r2SCAN with HSE06 band edges predicts that a scandium-for-hafnium substitution in K2HfH6 (space group P-62m, no. 189) (Δμ from equilibrium with the host's decomposition products) (remark: further charges may be stable) has a defect formation enthalpy with the Fermi energy at midgap of 2.36 eV.

r2SCAN predicts that a self-localized electron in Ca6HfO8 (space group Fm-3m, no. 225) (remark: no self-trapped carrier was found) has a self-trapping energy of 0.00 eV.